Computed values

We ran GGA-PBEsol on rhombohedral TaLaBa2O6 (R-3, rhombohedral) (remark: without LO-TO splitting) and found that its ω_max(Γ) is 773 cm-1. When omega-zirconium is calculated with GGA-PBEsol (remark: without LO-TO splitting), the ω_max(Γ) is 148 cm-1. When orthorhombic Na2KP (Pmmn, orthorhombic) ((001) biaxial strain, ε = +0.75%) is calculated with r²SCAN (remark: without LO-TO splitting), the ω_max(Γ) is 234 cm-1. When PdIrGeSi (Cmmm) is calculated with SevenNet-l3i5 (machine-learned potential) (remark: doubtful: it relaxed to a cell whose proportions differ from the given one's by over 8%; without LO-TO splitting), the ω_max(Γ) is 436 cm-1. We ran GGA-PBEsol on tetragonal InCd2Pt (P4/mmm, tetragonal) (remark: without LO-TO splitting) and found that its ω_max(Γ) is 160 cm-1. We ran r²SCAN on tetragonal PdIrTi4 (P4/mmm, tetragonal) (remark: without LO-TO splitting) and found that its ω_max(Γ) is 337 cm-1. We ran PET-OMat-S (machine-learned potential) on orthorhombic Al3AgTi2 (Cmmm, orthorhombic) ((010) biaxial strain, ε = -0.75%) (remark: without LO-TO splitting) and found that its ω_max(Γ) is 336 cm-1. We ran vdW-DF-C09 on rhombohedral HgMgS2 (R-3m, rhombohedral) (remark: without LO-TO splitting) and found that its ω_max(Γ) is 385 cm-1. We ran r²SCAN on SrLaPd6Au4 (Immm) (remark: without LO-TO splitting) and found that its ω_max(Γ) is 228 cm-1. When tetragonal NiRh2YB (P4/mmm, tetragonal) (uniaxial strain ε = +1% along [100]) is calculated with PET-MAD-S 1.6 (machine-learned potential) (remark: without LO-TO splitting), the ω_max(Γ) is 533 cm-1. When trigonal Sn3Ti2C5 (P3m1, trigonal) is calculated with PET-MAD-S 1.6 (machine-learned potential) (remark: without LO-TO splitting), the ω_max(Γ) is 687 cm-1. We ran CHGNet 0.3.0 (machine-learned potential) on LaYRu2Co2B4 (C222) (remark: without LO-TO splitting) and found that its ω_max(Γ) is 481 cm-1.